| formula | case | theory | remark | C_Q(⁷¹Ga) [MHz] | EFG tensor asymmetry |
|---|---|---|---|---|---|
| a-GaZnO (Ga:Zn = 5:1) | Ga atom (bonded to 5 O; to 4 O without the defect; 2.81 Å from the defect) at interstitial H (charge +1; as a hydroxyl; nearest metals Ga at 2.3 Å, Ga at 2.8 Å, Ga at 2.9 Å, Zn at 2.9 Å and Ga at 3.1 Å) | DFT-r2SCAN | such values missed their lab check; a learned potential made the glass | -34.2 | 0.79 |